Calculated properties

compound; symmetry; case; method; remark; result
pristine Ru(0001); -; one impact of a neutral 5 eV H atom, target at 0 K, bombarded at normal incidence, line of incidence 0.77 Å from Ru in the surface plane and 1.30 Å from Ru 2.0 Å beneath it, depth zero at the highest host atom, negative on the vacuum side; r2SCAN molecular dynamics; "one trajectory, not a mean; leaves out the loss to the electrons, which may be larger"; "projectile depth after 0.3 fs -2.71 Å; projectile depth after 2.1 fs -2.08 Å; projectile depth after 3.8 fs -1.44 Å; projectile depth after 6 fs -0.75 Å; projectile depth after 8.1 fs -0.60 Å; projectile depth after 9.8 fs -0.61 Å"
3C-SiC; F-43m; Ca on C's site, charge +2, Ca relaxed off the site, no free-carrier scattering; PBEsol (partly with r2SCAN force constants) + T-matrix and Boltzmann transport; "the same calculation in r2SCAN missed its lab check on dopants that give free carriers; the defect's scattering is probably a little low; may not be converged in the phonon mesh; from a small supercell, whose images affect the defect strongly"; "defect concentration for a 10% reduction in lattice thermal conductivity at 300 K 1.9e+18 per cm³; defect concentration for a 50% reduction in lattice thermal conductivity at 300 K 3.6e+19 per cm³"